Calculated properties

ordered NaBr₀.₅Cl₀.₅O₃ (P2₁, monoclinic) by r2SCAN => ΔEf -0.7 eV atom⁻¹